Formula  Symmetry  Theory  Remark  Result
(10-12)-oriented AlV2N surface  No. 194  r²SCAN  -  work function φ 3.85 eV
CuMn2P2O8  No. 2  Boltzmann equation in the hybrid HSE06  without scattering by spins  HSE06 Boltzmann-transport lattice thermal conductivity anisotropy (highest/lowest direction) at 300 K 1.63; lowest principal lattice thermal conductivity (LTC) at 300 K from an HSE06 phonon BTE calculation 5.09 W/(m·K); HSE06-BTE ⟨κ_l⟩ at 300 K 6.77 W/(m·K)
CdZn4Te4S  Imm2  r²SCAN+rVV10  -  total magnetic moment per atom 0.00 Bohr magnetons per atom
HgCu2SiSe3S  No. 8  r²SCAN+rVV10  -  shear modulus μ 26 GPa; E-modulus 70 GPa